{"formula": "amorphous InGaZnO4 of low density (5.24 g/cm³)", "case": "In atom (with a share of the trapped electrons; neighbours O at 2.03, 2.14, 2.29 and 2.37 Å; nearest metal In at 2.76 Å; 2.09 Å from the defect) at an O vacancy (charge 0; the missing O was bonded to 2 In and 2 Zn; nearest metals In at 2.1 Å, In at 2.1 Å, Zn at 2.5 Å, Zn at 2.6 Å and Ga at 3.7 Å)", "xc": "r2SCAN ΔSCF", "remark": "not checked against measurements; a learned potential made the glass; includes a lasting rearrangement of the glass", "core-electron binding energy shift ΔCEBE of In 3d from the In mean in the defect-free film [eV]": 0.26}